DD-r²SCAN predicts that Hg on Al's site in alpha-Al2O3 (R-3c) (net spin 1 μB at charge 0 and 0 μB at charge -1) (remark: such barriers missed their lab check, and real ones can be far lower) has a Marcus hole-capture barrier, q = -1 of 0.35 eV. r2SCAN gives a nearest-neighbor Vac_Si–C_Si pair in 4H-SiC (P63mc, no. 186) (hexagonal and quasi-cubic Si sites, net spin 0 μB at charge 0 and 1 μB at charge -1, metastable configuration at charge -1) (remark: the spin is unsure; may be a broken-symmetry spin state; such barriers missed their lab check, and real ones can be far lower) a Marcus barrier for electron capture in charge state 0 of 1.27 eV, a classical hole-capture energy barrier from the crossing of the configuration-coordinate curves, initial charge -1 of 0.83 eV and a Marcus hole-capture barrier, q = -1 of 0.76 eV. DD-r²SCAN gives a nearest-neighbor Hf_Si–Ge_Si pair in beta-Si3N4 (P63/m, no. 176) (total spin moment of 1 μB in the -1 charge state and 0 μB in the -2 charge state, with a metastable structure in the -1 charge state) (remark: it has rearranged away from the named sites; one charge is never the lowest (negative U); one vibration describes it poorly; such barriers missed their lab check, and real ones can be far lower) a Marcus barrier for electron capture in charge state -1 of 0.57 eV and a Marcus hole-capture barrier, q = -2 of 0.77 eV. r2SCAN gives a vacancy of In next to a vacancy of O in bixbyite In2O3 (Ia-3) (on the In site with 6 O neighbours at a mean 2.19 Å, net spin 1 μB at charge 0 and 0 μB at charge -1) (remark: one charge is never the lowest (negative U); the host also self-traps holes; such barriers missed their lab check, and real ones can be far lower) a Marcus hole-capture barrier, q = -1 of 0.00 eV. HISS gives a nearest-neighbor H_i–Ta_Hf pair in monoclinic HfO2 (P21/c, no. 14) (spin magnetic moments of 0 and 1 μB in charge states 0 and -1, respectively) (remark: such barriers missed their lab check, and real ones can be far lower) a Marcus barrier for electron capture in charge state 0 of 0.00 eV. HSE06 predicts that Na_Ga in monoclinic Ga2O3 (gallium site having 6 oxygen neighbours, mean distance 2.00 Å, excess of spin-up over spin-down worth 1 μB at charge -1 and 0 μB at charge -2) (remark: the carrier changes its orbital on the way; the host also self-traps holes; such barriers missed their lab check, and real ones can be far lower) has a Marcus hole-capture barrier, q = -2 of 0.02 eV. HISS predicts that Se_O in monoclinic ZrO2 (P21/c, no. 14) (at the O site with 4 Zr neighbors (average distance 2.21 Å), spin moment 0 μB in the +6 charge state and 1 μB in the +5 charge state, with the +6 charge state in a metastable structure) (remark: it has rearranged away from the named sites; one charge is never the lowest (negative U); an unsure charge correction; other motions may carry the capture; the carrier changes its orbital on the way; one vibration describes it poorly; such barriers missed their lab check, and real ones can be far lower) has a Marcus barrier for electron capture in charge state +6 of 0.31 eV. DD-r²SCAN gives Ag_Hf in ordered Hf0.5Zr0.5O2 (Pc, no. 7) (spin magnetic moments of 1 and 0 μB in charge states 0 and -1, respectively) (remark: the host also self-traps holes; such barriers missed their lab check, and real ones can be far lower) a Marcus hole-capture barrier, q = -1 of 0.03 eV. DD-r²SCAN predicts that a nearest-neighbor Pt_Si–B_Si pair in diamond cubic Si (Fd-3m, no. 227) (spin magnetic moments of 0 and 1 μB in charge states +1 and 0, respectively) (remark: such barriers missed their lab check, and real ones can be far lower) has a Marcus barrier for electron capture in charge state +1 of 2.14 eV and a Marcus hole-capture barrier, q = 0 of 0.13 eV. DD-r²SCAN predicts that Fe_Ti in anatase TiO2 (spin magnetic moments of 3 and 4 μB in charge states +1 and 0, respectively) (remark: the same atoms are lower as another defect; the host also self-traps holes; such barriers missed their lab check, and real ones can be far lower) has a Marcus hole-capture barrier, q = 0 of 0.00 eV. HISS predicts that Ti_Ge in quartz-type GeO2 (spin magnetic moments of 1 and 0 μB in charge states +1 and 0, respectively) (remark: the same atoms are lower as another defect; the carrier changes its orbital on the way; such barriers missed their lab check, and real ones can be far lower) has a Marcus hole-capture barrier, q = 0 of 0.06 eV. HISS gives Cu_Y in cubic Y2O3 (at the Y site with 6 O neighbors (average distance 2.28 Å), spin moment 2 μB in the 0 charge state and 1 μB in the -1 charge state, with the 0 charge state in a metastable structure) (remark: the host also self-traps holes; such barriers missed their lab check, and real ones can be far lower) a Marcus hole-capture barrier, q = -1 of 0.03 eV.